## Ni4 O9 Ta2 in P-3c1
r2SCAN+U results
density: 7.73 g/cm³
energy above competing phases: 17 meV/atom

## K2S3 in Cmc21
r2SCAN+rVV10 results
density: 2.20 g/cm³
energy above competing phases: -35 meV/atom
cohesive energy: 3.19 eV/atom
experiment: density = 2.12 g/cm³ (directly measured, not X-ray density)

## Ag1 Sn1 Te2 in P4/mmm
r²SCAN results
density: 7.12 g/cm³
energy above competing phases: 65 meV/atom
cohesive energy: 2.80 eV/atom
states at Fermi level: 0.54 per eV per atom

## Pt1 Sc2 Sn1 in P21/m
r²SCAN results
density: 8.06 g/cm³
energy above competing phases: -16 meV/atom
cohesive energy: 5.29 eV/atom
states at Fermi level: 0.19 per eV per atom

## La1 Mo1 O4 in P21/c
r²SCAN results
density: 4.59 g/cm³
energy above competing phases: 102 meV/atom
cohesive energy: 6.30 eV/atom

## Li1 Pt1 Sn1 Y1 in F-43m
r2SCAN+rVV10 results
density: 9.14 g/cm³
energy above competing phases: -32 meV/atom
cohesive energy: 4.88 eV/atom

## B6 K1 in Pm-3m
r²SCAN results
density: 2.31 g/cm³
energy above competing phases: -8 meV/atom
cohesive energy: 5.51 eV/atom
states at Fermi level: 0.17 per eV per atom
experiment: density = 2.28 g/cm³ (cubic)

## Pr2Pd4P3 in I-4m2
r²SCAN results
density: 7.96 g/cm³
energy above competing phases: -30 meV/atom
states at Fermi level: 0.17 per eV per atom